hafnium titanium selenide (HfTi3Se8) [C2/m]
functional: MACE-MPA-0 (machine-learned potential)
remark: without LO-TO splitting
top zone-centre optical mode: 235 cm^-1